SnS-type SnTe monolayer, at -2% biaxial strain, uniform polarization reversal at fixed lattice, s is the path length over all atoms / r2SCAN+rVV10 (remark: not checked against measurements) / polar displacement of the metals along the armchair axis at s = 0.03 Å 0.08 Å / polar displacement of the metals along the armchair axis at s = 0.06 Å 0.06 Å / polar displacement of the metals along the armchair axis at s = 0.08 Å 0.04 Å / polar displacement of the metals along the armchair axis at s = 0.11 Å 0.01 Å / polar displacement of the metals along the armchair axis at s = 0.15 Å 0.00 Å